Computed values

When (001)-oriented polar orthorhombic Hf₀.₅Zr₀.₅O₂ (space group Pca2_1) between short-circuited molybdenum-terminated MoN(0001) electrodes (8 cation planes in the ordered alloy film, lattice mismatch taken up by straining the NiAs-type MoN, sharp-interface monodomain model, polarization relative to the cubic fluorite parent) is calculated with r2SCAN+rVV10 (remark: not checked against measurements), the bulk value of the average out-of-plane cation–anion polar shift is 0.29 angstrom.
When WZ GaN(0001) between W-terminated WN(0001) plates with no voltage across them (8 cation planes thick, NiAs-type WN strained to fit the film, single domain) is calculated with r2SCAN+rVV10 (remark: not checked against measurements), the bulk value of the average out-of-plane cation–anion polar shift is 0.64 angstrom.
We ran r2SCAN+rVV10 on a shorted capacitor of wurtzite Al0.67Sc0.33N (0001) between Rh(110) electrodes (8 cation planes thick, ordered alloy with zigzag chains of the rarer cation, fcc Rh strained to fit the film, abrupt single-domain model) (remark: not checked against measurements) and found that its bulk value of the average out-of-plane cation–anion polar shift is 0.50 angstrom.
When a shorted ferroelectric capacitor with P4mm BaTiO₃(001) meeting the terminal Ru plane of RuAl(001) at both interfaces (tFE = 17 cation layers, TiO₂-terminated, RuAl (CsCl type) strained to the FE lattice, sharp interfaces, single domain) is calculated with r2SCAN+rVV10 (remark: not checked against measurements), the bulk value of the average out-of-plane cation–anion polar shift is 0.14 angstrom.
When a shorted capacitor of wurtzite Al0.75Y0.25N (0001) between Nb-ended NbN(111) electrodes (8 cation planes thick, ordered alloy with zigzag chains of the rarer cation, rock-salt NbN strained to fit the film, abrupt single-domain model) is calculated with r2SCAN+rVV10 (remark: not checked against measurements), the bulk value of the average out-of-plane cation–anion polar shift is 0.57 angstrom.
When a capacitor at V = 0 (film: wurtzite Al₀.₆₇Sc₀.₃₃N (0001), both electrodes: TiC (111) with Ti termination) (tFE = 8 cation layers, ordered alloy (minority-cation zigzag chains), B1-TiC strained to match the FE, single domain, abrupt electrode/FE interfaces) is calculated with r2SCAN+rVV10 (remark: not checked against measurements), the bulk value of the average out-of-plane cation–anion polar shift is 0.50 angstrom.
We ran r2SCAN+rVV10 on a shorted MIM capacitor with a wurtzite Al₀.₆₇Sc₀.₃₃N(0001) dielectric and Al(111) electrodes (8 cation planes thick, ordered alloy with zigzag chains of the rarer cation, fcc Al strained to fit the film, abrupt single-domain model, with 1/3 N removed for each outermost cation at its top interface, polarized toward the top interface) (remark: not checked against measurements) and found that its bulk value of the average out-of-plane cation–anion polar shift is 0.50 angstrom.
When a shorted capacitor of polar (Pca21) HfO2 (111) between Ru(0001) electrodes (4 cation planes thick, hcp Ru strained to fit the film, abrupt single-domain model, polarization counted from cubic fluorite) is calculated with r2SCAN+rVV10 (remark: not checked against measurements), the bulk value of the average out-of-plane cation–anion polar shift is 0.17 angstrom.
We ran r2SCAN+rVV10 on a short-circuited V(001)/BaTiO₃(001)/V(001) capacitor with a tetragonal P4mm film (16 cation planes thick, ending in TiO2 below and BaO above, bcc V strained to fit the film, abrupt single-domain model, polarized away from the top interface, reached by spontaneous reversal from the opposite polarity) (remark: not checked against measurements) and found that its bulk value of the average out-of-plane cation–anion polar shift is 0.14 angstrom.
When the SrNbO₃(001)/wz-AlN(0001)/SrNbO₃(001) heterostructure in short circuit with NbO₂ electrode termination at both interfaces (ferroelectric thickness 8 cation layers, mismatch strain applied to the cubic perovskite SrNbO₃, abrupt junctions, one domain) is calculated with r2SCAN+rVV10 (remark: not checked against measurements), the bulk value of the average out-of-plane cation–anion polar shift is 0.59 angstrom.
When a polar orthorhombic Hf₀.₅Zr₀.₅O₂(111) thin film (space group Pca2_1) with molybdenum (111) top and bottom electrodes shorted together (6-cation-layer monodomain ordered-alloy film, abrupt interfaces, body-centered cubic molybdenum strained to match, cubic fluorite as the polarization reference) is calculated with r2SCAN+rVV10 (remark: not checked against measurements), the bulk value of the average out-of-plane cation–anion polar shift is 0.17 angstrom.
When a short-circuited Al(001)/KNbO₃(001)/Al(001) capacitor with a tetragonal P4mm film (17 cation planes thick, ending in KO, fcc Al strained to fit the film, abrupt single-domain model) is calculated with r2SCAN+rVV10 (remark: not checked against measurements), the bulk value of the average out-of-plane cation–anion polar shift is 0.14 angstrom.
We ran r2SCAN+rVV10 on a capacitor at V = 0 (film: wurtzite GaN (0001), both electrodes: CoSi₂ (111) with Si termination) (ferroelectric thickness 8 cation layers, mismatch strain applied to fluorite-phase CoSi₂, abrupt junctions, one domain) (remark: not checked against measurements) and found that its bulk value of the average out-of-plane cation–anion polar shift is 0.64 angstrom.
We ran r2SCAN+rVV10 on a capacitor at V = 0 (film: wurtzite ZnO (0001), both electrodes: NbN (111) with Nb termination) (B1-phase NbN strained in plane to the film's lattice parameters, 8 cation layers in the film, monodomain) (remark: not checked against measurements) and found that its bulk value of the average out-of-plane cation–anion polar shift is 0.63 angstrom.
When a shorted ferroelectric capacitor with P4mm KNbO₃(001) meeting the terminal Ir plane of IrAl(001) at both interfaces (tFE = 17 cation layers, NbO₂-terminated, IrAl (CsCl type) strained to the FE lattice, sharp interfaces, single domain) is calculated with r2SCAN+rVV10 (remark: not checked against measurements), the bulk value of the average out-of-plane cation–anion polar shift is 0.14 angstrom.
When a shorted capacitor of wurtzite Al0.67Sc0.33N (0001) between Si-ended CoSi2(111) electrodes (8 cation planes thick, ordered alloy with zigzag chains of the rarer cation, fluorite-type CoSi2 strained to fit the film, abrupt single-domain model) is calculated with r2SCAN+rVV10 (remark: not checked against measurements), the bulk value of the average out-of-plane cation–anion polar shift is 0.50 angstrom.